Calculated properties

Q: What does LAK give for Hf$_{3}$Si$_{3}$N$_{8}$ (R-3m) (at the lattice parameters of Ge$_{3}$Si$_{3}$N$_{8}$)?
A: The mean density of states in a window of roughly ±0.4 eV centred on E$_{F}$ is 0.016 states/eV per atom.

Task: estimate the DFT-r2SCAN result for Pt8Bi2Te (P4/mmm).
Answer: mean density of states in a window of roughly ±0.4 eV centred on E$_{F}$ 0.389 states/eV per atom